According to transition-state theory on r2SCAN+rVV10, a single Na adatom on Si(100)-(2×1), with one Cl on each dimer atom (remark: this method missed its lab check on barriers; may depend on the cell and k-mesh) has a hopping rate per path in the easiest direction at 25 °C of 35 s⁻¹, a hopping rate per path in the easiest direction at 100 °C of 4900 s⁻¹, a hopping rate per path in the easiest direction at 250 °C of 1.4e+06 s⁻¹ and a hopping rate per path in the easiest direction at 400 °C of 3.1e+07 s⁻¹.

According to rev-vdW-DF2, the reaction HfI4(g) + 2 Si2H6(g) → HfSi2(s) + 2 SiI2(g) + 6 H2(g) (remark: this method missed its lab check, putting depositions too far uphill) has a reaction energy from total electronic energies of 2.44 eV, a Gibbs free energy change at 200 °C for gaseous reactants and products each at 1 bar of -0.53 eV, a Gibbs free energy change at 300 °C for gaseous reactants and products each at 1 bar of -1.09 eV and a Gibbs free energy change at 400 °C for gaseous reactants and products each at 1 bar of -1.65 eV.

According to HSE06-D3(BJ)//r2SCAN+rVV10, the reaction O-Si(SiCl3)Cl2* + H2O → O-SiCl2(OH)* + SiHCl3 (co-reactant's ligand exchange; following O-H* + Si2Cl6 → O-Si(SiCl3)Cl2* + HCl; the grafted Si is bonded to one O of the surface; SiCl3 = trichlorosilyl) on α-cristobalite SiO2(101) with a single-silanol density of 4.9 nm⁻² (calculated in a cell of 1.63 square nanometers) has a theoretical energy gap of the unreacted thin slab including surface states of 6.80 eV, an ε_HOMO of the starting slab relative to the vacuum level of -8.32 eV and a lowest unoccupied orbital energy of the unreacted slab on the vacuum scale of -1.52 eV.

According to optB88-vdW//rev-vdW-DF2, the reaction SiClN(C(CH3)(NCH(CH3)2))(CH(CH3)2)* → iPr-amd* + SiCl* on Ni/Si-terminated NiSi(010) (axes b < a < c) (iPr-amd: N,N'-diisopropylacetamidinate) (remark: the same calculation in rev-vdW-DF2 missed its lab check; the surface itself rearranges) has an activation barrier relative to the adsorbed reactant of 0.41 eV.

According to LAK with a full core hole on r2SCAN geometries, an O atom (neighbours Ga at 1.81 Å (which has 4 O), In at 2.13 Å (5 O), In at 2.15 Å (7 O); 2.25 Å from the defect) at an O vacancy (charge +2; the missing O was bonded to 2 In and 2 Ga; nearest metals Ga at 2.2 Å, In at 2.6 Å, In at 2.7 Å, Ga at 2.7 Å and Ga at 3.4 Å) in amorphous In-Ga oxide (In:Ga = 2:1) (1 eV broadening, energy scale calibrated to ZnO's measured peak) (remark: not checked against measurements; a learned potential made the glass) has an O K-edge XANES peak height (absolute cross section, peak 1 of 3) of 1.01 Mb, an O K-edge XANES peak height (absolute cross section, 2nd of 3 peaks) of 0.74 Mb and an oxygen K-edge X-ray absorption cross section at peak 3 of 3 of 0.57 Mb.

According to PBEsol on r2SCAN geometries, tungsten interstitial in amorphous Al3O3N (charge +2, Fermi level at the gap centre, ⟨lowest-energy site⟩ averaged over the simulation cells) (remark: not checked against measurements; a learned potential made the glass; the glass settled further in some cells) has a solution energy with bulk tungsten as the reference state of 4.84 eV and an E_sol vs. isolated W atom of -4.31 eV.

According to ωB97M-V//ωB97X-D3(BJ), the gas-phase insertion TaH3Cp2 + SiCl2 → TaH2(SiHCl2)Cp2 (remark: this method missed its lab check on transition metals' reaction enthalpies) has a H(products) − H(reactants) at 298 K of -213.9 kJ/mol, a Gibbs free energy of the products relative to the reactants at 100 °C and 1 bar of -145.5 kJ/mol, a Gibbs free energy of the products relative to the reactants at 200 °C and 1 bar of -126.8 kJ/mol, a Gibbs free energy of the products relative to the reactants at 300 °C and 1 bar of -108.2 kJ/mol and a Gibbs free energy of the products relative to the reactants at 400 °C and 1 bar of -89.8 kJ/mol.

At the PBEsol with a finer k-mesh on r2SCAN+rVV10 geometries level, a shorted capacitor with a tetragonal PbTiO3 (001) ferroelectric layer (P4mm) on SrRuO3(001) with SrO termination and under Pt(001) (17 cation planes ending in TiO2, cubic perovskite SrRuO3 and fcc Pt electrodes coherently matched to the film, abrupt single-domain model, P pointing from the top interface toward the bottom after self-switching from the opposite polarity) (remark: the same calculation in HSE06 missed its lab check; carriers spilled into the film in r2SCAN+rVV10, so barriers and fields reflect a pinned band edge, not the interface) shows an electron Schottky barrier height with polarization pointing away from the interface of 0.60 eV, an electron barrier height for polarization directed toward the interface of -0.22 eV, a hole barrier height for polarization directed away from the interface of 1.05 eV and a hole Schottky barrier height with polarization pointing toward the interface of 1.87 eV.

At the RPBE level, Si substituting for Ti at the Σ5 (310)[001] symmetric tilt grain boundary in rock-salt TiN (one segregated atom for every 0.57 nm² of boundary) (remark: not checked against measurements) shows a change in Griffith work of interfacial separation per solute atom (Rice-Wang, negative if embrittling), solute at the energetically preferred site on either fracture surface of -0.77 eV.

According to PBEsol ΔSCF on r2SCAN+rVV10 geometries, a Zr atom (in C8H26N4Zr; bonded to 4 N, and to 2 O of the surface) of reacted Zr(NMe2)4 (turned into C8H26N4Zr (with H2 from the slab, on O)) on hydroxylated m-HfO2(001) at a bridging OH coverage of 7.6 nm⁻² (coverage = 0.95/nm2) (remark: its lab check passed, but had no case like this; its calibration, in a metal, may not carry over; other products may be lower; less sure for a transition metal in a compound) has a binding energy Eb of the zirconium 3d5/2 level with respect to the vacuum level of the surface without adsorbates (calibrated to one measured line) of 186.04 eV.

At the r2SCAN+rVV10//rev-vdW-DF2 level, gaseous InC9H23N2O in the saturated vapor over solid In2(C7H17N2O)2(Me)4 (C7H17N2O has SMILES CN(C)CC([O-])CN(C)C) (molecular crystal, P-1, 1 formula unit per primitive cell, disordered crystal approximated by an ordered cell) (remark: the same calculation in rev-vdW-DF2 missed its lab check on differences between like compounds; melting and decomposition are ignored; a very soft mode may overstate the entropy and pressure) shows a mole fraction x at the 1 Torr vapor-pressure temperature of 0.066.

At the r2SCAN level, cleavage along the (0001) plane of hexagonal CrSi2 (P6222, No. 180) (C40-type structure, split across a 2.10 Å interlayer gap, exposing chromium and silicon on each face) shows a maximum local magnetic moment at a rigid opening of 0.8 Å of 0.72 Bohr magnetons, a maximum local magnetic moment at a rigid opening of 1.05 Å of 1.33 Bohr magnetons, a maximum local magnetic moment at a rigid opening of 1.4 Å of 1.89 Bohr magnetons, a maximum local magnetic moment at a rigid opening of 1.9 Å of 1.97 Bohr magnetons, a maximum local magnetic moment at a rigid opening of 2.6 Å of 2.01 Bohr magnetons and a maximum local magnetic moment at a rigid opening of 3.6 Å of 2.02 Bohr magnetons.